{"formula": "oxygen vacancy near the interface of silicon (001) with SiO₂", "case": "0.0 Å into the Si from interface 1, total charge 0, reaction: Si-Si + H2O → Si-OH + H-Si", "xc": "HISS + transition-state theory with a kT/h prefactor", "remark": "one path at one site in one model; the bonds that change differ from those named; may include a change elsewhere in the stack; not checked against measurements", "log10(k_f/s⁻¹) with zero-point energy correction at 125 °C": -13.9, "log10(k_f/s⁻¹) with zero-point energy correction at 400 °C": -2.7, "common logarithm of the zero-point-corrected back-reaction rate in s⁻¹ at 125 °C": -18.2, "common logarithm of the zero-point-corrected back-reaction rate in s⁻¹ at 400 °C": -5.2}
{"formula": "C dangling bond on a top-layer C_Si antisite back-bonded to three C atoms near the polar-face SiO₂/4H-SiC interface (model 4)", "case": "0.9 Å into the 4H-SiC from interface 1, the Si face, (0001), of 4H-SiC against SiO2, total charge +1, reaction: C-H + H on an anion → bare C + H2", "xc": "r2SCAN + transition-state theory with a kT/h prefactor", "remark": "one path at one site in one model; the reactants have a lower arrangement; the same calculation in HSE06 missed its lab check", "log10(k_f/s⁻¹) with zero-point energy correction at 125 °C": -6.7, "log10(k_f/s⁻¹) with zero-point energy correction at 400 °C": 1.5}
{"formula": "Si dangling bond with two N and one O back bonds near the Si(001)/Si₂N₂O interface", "case": "3.5 Å into the amorphous Si2N2O from interface 1, total charge 0, reaction: Si-H + HF → Si-F + H2", "xc": "HISS + transition-state theory with a kT/h prefactor", "remark": "one path at one site in one model; not checked against measurements", "log10(k_f/s⁻¹) with zero-point energy correction at 125 °C": -6.1, "log10(k_f/s⁻¹) with zero-point energy correction at 400 °C": 1.9}
{"formula": "Si₂Ge≡Si• centre near the interface of SiO₂ on Si₀.₇₅Ge₀.₂₅(110) pseudomorphically strained to Si", "case": "0.8 Å into the Si0.75Ge0.25 from interface 2, total charge 0, reaction: Si• + H2 → Si-H + H", "xc": "RPBE + transition-state theory with a kT/h prefactor", "remark": "one path at one site in one model; the released atom ends up bonded, not free; the same calculation in HSE06 missed its lab check", "log10(k_f/s⁻¹) with zero-point energy correction at 125 °C": 3.2, "log10(k_f/s⁻¹) with zero-point energy correction at 400 °C": 7.4}
{"formula": "near-interface trivalent germanium (two Ge back bonds, one O back bond), GeO₂ on Ge(001)", "case": "0.9 Å into the Ge from interface 1, total charge -1, reaction: Ge-H + H in a bond of the channel → bare Ge + H2", "xc": "r2SCAN + transition-state theory with a kT/h prefactor", "remark": "one path at one site in one model; the bonds that change differ from those named; not checked against measurements", "log10(k_f/s⁻¹) with zero-point energy correction at 125 °C": 4.9, "log10(k_f/s⁻¹) with zero-point energy correction at 400 °C": 8.4, "common logarithm of the zero-point-corrected back-reaction rate in s⁻¹ at 125 °C": 0.2, "common logarithm of the zero-point-corrected back-reaction rate in s⁻¹ at 400 °C": 5.6}
{"formula": "regular Ga-O bond near the a-HfO₂/a-InGa₃Zn₂O₈ interface", "case": "1.6 Å into the amorphous InGa3Zn2O8 from interface 2, total charge 0, reaction: Ga-O + H2O → Ga-OH + H-O", "xc": "HSE06 + transition-state theory with a kT/h prefactor", "remark": "one path at one site in one model; not checked against measurements", "log10(k_f/s⁻¹) with zero-point energy correction at 125 °C": -15.1, "log10(k_f/s⁻¹) with zero-point energy correction at 400 °C": -3.4, "common logarithm of the zero-point-corrected back-reaction rate in s⁻¹ at 125 °C": -13.0, "common logarithm of the zero-point-corrected back-reaction rate in s⁻¹ at 400 °C": -2.2}
{"formula": "near-interface trivalent silicon (two Si back bonds, one O back bond), Al₂O₃ on Si(001)", "case": "0.6 Å into the Si from interface 1, the upper (001) face of Si against Al2O3, total charge 0, reaction: Si-H → bare Si + H in a nearby bond", "xc": "RPBE + transition-state theory with a kT/h prefactor", "remark": "one path at one site in one model; more than one step, with one saddle converged; the same calculation in HSE06 missed its lab check", "log10(k_f/s⁻¹) with zero-point energy correction at 125 °C": -19.8, "log10(k_f/s⁻¹) with zero-point energy correction at 400 °C": -6.2, "common logarithm of the zero-point-corrected back-reaction rate in s⁻¹ at 125 °C": 4.3, "common logarithm of the zero-point-corrected back-reaction rate in s⁻¹ at 400 °C": 8.1}
{"formula": "regular Si-O bond near the interface of HfO2/SiO2 on Si0.75Ge0.25(001) strained to Si", "case": "0.5 Å into the amorphous SiO2 from interface 1, the upper (001) face of Si0.75Ge0.25 against SiO2, total charge 0, reaction: Si-O + H2 → Si-H + H-O", "xc": "RPBE + transition-state theory with a kT/h prefactor", "remark": "one path at one site in one model; may include a change elsewhere in the stack; the reactants have a lower arrangement; not checked against measurements", "log10(k_f/s⁻¹) with zero-point energy correction at 125 °C": -12.7, "log10(k_f/s⁻¹) with zero-point energy correction at 400 °C": -2.0}
{"formula": "regular Al-O bond near the interface of Al2O3 on Al0.25Ga0.75N(0001)", "case": "1.6 Å into the amorphous Al2O3 from interface 1, the Ga face, (0001), of Al0.25Ga0.75N against Al2O3, total charge 0, reaction: Al-O + H2 → Al-H + H-O", "xc": "RPBE + transition-state theory with a kT/h prefactor", "remark": "one path at one site in one model; not checked against measurements", "log10(k_f/s⁻¹) with zero-point energy correction at 125 °C": 6.9, "log10(k_f/s⁻¹) with zero-point energy correction at 400 °C": 9.6}
{"formula": "host O atom near the interface of a-HfO₂ on a-In₃GaZn₂O₈", "case": "0.7 Å into the amorphous In3GaZn2O8 from interface 2, total charge +1, reaction: O-H → H on another O, sought towards the channel's middle", "xc": "HISS + transition-state theory with a kT/h prefactor", "remark": "one path at one site in one model; not checked against measurements", "log10(k_f/s⁻¹) with zero-point energy correction at 125 °C": 10.2, "log10(k_f/s⁻¹) with zero-point energy correction at 400 °C": 11.5}
{"formula": "oxygen vacancy near the a-SiO₂/a-InGaZnO₄ interface (model 2)", "case": "2.1 Å into the amorphous InGaZnO4 from interface 2, total charge +1, reaction: H in the O vacancy → the vacancy + H on a nearby anion", "xc": "r2SCAN + transition-state theory with a kT/h prefactor", "remark": "one path at one site in one model; an end point may not be fully relaxed; may include a change elsewhere in the stack; the reactants have a lower arrangement; not checked against measurements", "log10(k_f/s⁻¹) with zero-point energy correction at 125 °C": 0.8, "log10(k_f/s⁻¹) with zero-point energy correction at 400 °C": 6.0}
{"formula": "•N=Si2 center near the Si₃N₄ interface with polar Al₀.₂₅Ga₀.₇₅N surfaces", "case": "5.2 Å into the amorphous Si3N4 from interface 1, the metal face, (0001), of Al0.25Ga0.75N against Si3N4, total charge 0, reaction: N• + H2 → N-H + H", "xc": "HISS + transition-state theory with a kT/h prefactor", "remark": "one path at one site in one model; not checked against measurements", "log10(k_f/s⁻¹) with zero-point energy correction at 125 °C": 4.2, "log10(k_f/s⁻¹) with zero-point energy correction at 400 °C": 8.0, "common logarithm of the zero-point-corrected back-reaction rate in s⁻¹ at 125 °C": 1.8, "common logarithm of the zero-point-corrected back-reaction rate in s⁻¹ at 400 °C": 6.6}
{"formula": "host O atom near the interface of a-Al₂O₃ on a-InGaZn₄O₇", "case": "2.6 Å into the amorphous InGaZn4O7 from interface 2, total charge +1, reaction: O-H → H on another O, sought towards the channel's middle", "xc": "HSE06 + transition-state theory with a kT/h prefactor", "remark": "one path at one site in one model; not checked against measurements", "log10(k_f/s⁻¹) with zero-point energy correction at 125 °C": 1.0, "log10(k_f/s⁻¹) with zero-point energy correction at 400 °C": 6.1, "common logarithm of the zero-point-corrected back-reaction rate in s⁻¹ at 125 °C": 2.0, "common logarithm of the zero-point-corrected back-reaction rate in s⁻¹ at 400 °C": 6.7}
{"formula": "V_O near the Al₂O₃/GaAs(001) interface (Ga-terminated GaAs)", "case": "0.1 Å into the amorphous Al2O3 from interface 1, the upper cation-terminated (001) face of GaAs against Al2O3, total charge +1, reaction: H in the O vacancy → the vacancy + H on a nearby anion", "xc": "HSE06 + transition-state theory with a kT/h prefactor", "remark": "one path at one site in one model; not checked against measurements", "log10(k_f/s⁻¹) with zero-point energy correction at 125 °C": -4.6, "log10(k_f/s⁻¹) with zero-point energy correction at 400 °C": 2.8}
{"formula": "non-defective O site near the a-Al₂O₃/In₂O₃(001) (bixbyite) interface", "case": "5.2 Å into the amorphous Al2O3 from interface 1, total charge +1, reaction: among the atoms of O-H, a step that breaks Al-O, Al-O and O-H and forms In-O, Al-O, Al-O, Al-O and O-H", "xc": "HSE06 + transition-state theory with a kT/h prefactor", "remark": "one path at one site in one model; a more direct path may be much lower; not checked against measurements", "log10(k_f/s⁻¹) with zero-point energy correction at 125 °C": 4.8, "log10(k_f/s⁻¹) with zero-point energy correction at 400 °C": 8.3, "common logarithm of the zero-point-corrected back-reaction rate in s⁻¹ at 125 °C": -2.8, "common logarithm of the zero-point-corrected back-reaction rate in s⁻¹ at 400 °C": 3.8}
{"formula": "an O vacancy near the interface of amorphous Al2O3 on amorphous InGa3Zn2O8", "case": "1.1 Å into the amorphous InGa3Zn2O8 from interface 1, total charge 0, reaction: the O vacancy + H2 → 2 H on its cations", "xc": "r2SCAN+rVV10 + transition-state theory with a kT/h prefactor", "remark": "one path at one site in one model; not checked against measurements", "log10(k_f/s⁻¹) with zero-point energy correction at 125 °C": 7.2, "log10(k_f/s⁻¹) with zero-point energy correction at 400 °C": 9.8, "common logarithm of the zero-point-corrected back-reaction rate in s⁻¹ at 125 °C": -3.2, "common logarithm of the zero-point-corrected back-reaction rate in s⁻¹ at 400 °C": 3.6}
{"formula": "regular Si-O bond near the interface of orthorhombic Hf0.5Zr0.5O2(100) on amorphous SiO2", "case": "0.6 Å into the amorphous SiO2 from interface 1, total charge 0, reaction: among the atoms of Si-O + HF, a step that breaks Hf-O, Hf-O, Si-O, Si-F and O-H and forms Hf-O, Hf-O, Si-F, Si-O and O-H", "xc": "r2SCAN+rVV10 + transition-state theory with a kT/h prefactor", "remark": "one path at one site in one model; a more direct path may be much lower; may include a change elsewhere in the stack; more than one step, with one saddle converged; not checked against measurements", "log10(k_f/s⁻¹) with zero-point energy correction at 125 °C": -13.6, "log10(k_f/s⁻¹) with zero-point energy correction at 400 °C": -2.5}
{"formula": "O vacancy in the vicinity of the a-In₃GaZn₂O₈/a-Al₂O₃ interface", "case": "0.4 Å into the amorphous Al2O3 from interface 1, total charge +1, reaction: H in the O vacancy → the vacancy + H on a nearby anion", "xc": "HSE06 + transition-state theory with a kT/h prefactor", "remark": "one path at one site in one model; not checked against measurements", "log10(k_f/s⁻¹) with zero-point energy correction at 125 °C": -12.8, "log10(k_f/s⁻¹) with zero-point energy correction at 400 °C": -2.1, "common logarithm of the zero-point-corrected back-reaction rate in s⁻¹ at 125 °C": 1.1, "common logarithm of the zero-point-corrected back-reaction rate in s⁻¹ at 400 °C": 6.2}
{"formula": "near-interface trivalent silicon (two Si back bonds, one O back bond), HfSiO₄ on Si(001)", "case": "0.7 Å into the Si from interface 1, the upper (001) face of Si against HfSiO4, total charge 0, reaction: Si• + H2 → Si-H + H", "xc": "RPBE + transition-state theory with a kT/h prefactor", "remark": "one path at one site in one model; the released atom ends up bonded, not free; the same calculation in HSE06 missed its lab check", "log10(k_f/s⁻¹) with zero-point energy correction at 125 °C": 7.7, "log10(k_f/s⁻¹) with zero-point energy correction at 400 °C": 10.0}
{"formula": "Ge-centred dangling bond with Si₂Ge back-bonds near the SiO₂/Si₀.₅Ge₀.₅(001) interface with Si₀.₅Ge₀.₅ at its own relaxed lattice constant", "case": "0.9 Å into the Si0.5Ge0.5 from interface 1, total charge 0, reaction: Ge• + H2O → Ge-OH + H", "xc": "HSE06 + transition-state theory with a kT/h prefactor", "remark": "one path at one site in one model; the released atom ends up bonded, not free; not checked against measurements", "log10(k_f/s⁻¹) with zero-point energy correction at 125 °C": 2.5, "log10(k_f/s⁻¹) with zero-point energy correction at 400 °C": 7.0}
{"formula": "N3≡Si• dangling bond near the Si₃N₄/GaN polar-face interfaces", "case": "1.0 Å into the amorphous Si3N4 from interface 2, the N face, (000-1), of GaN against Si3N4, total charge 0, reaction: Si-H + NH3 → Si-NH2 + H2", "xc": "HISS + transition-state theory with a kT/h prefactor", "remark": "one path at one site in one model; not checked against measurements", "log10(k_f/s⁻¹) with zero-point energy correction at 125 °C": -13.8, "log10(k_f/s⁻¹) with zero-point energy correction at 400 °C": -2.6, "common logarithm of the zero-point-corrected back-reaction rate in s⁻¹ at 125 °C": -3.4, "common logarithm of the zero-point-corrected back-reaction rate in s⁻¹ at 400 °C": 3.5}
{"formula": "O vacancy in the vicinity of the a-SiO₂/a-HfO₂ interface", "case": "1.5 Å into the amorphous SiO2 from interface 1, total charge +1, reaction: H in the O vacancy → the vacancy + H on a nearby anion", "xc": "HSE06 + transition-state theory with a kT/h prefactor", "remark": "one path at one site in one model; may include a change elsewhere in the stack; not checked against measurements", "log10(k_f/s⁻¹) with zero-point energy correction at 125 °C": -17.8, "log10(k_f/s⁻¹) with zero-point energy correction at 400 °C": -5.0, "common logarithm of the zero-point-corrected back-reaction rate in s⁻¹ at 125 °C": 8.8, "common logarithm of the zero-point-corrected back-reaction rate in s⁻¹ at 400 °C": 10.7}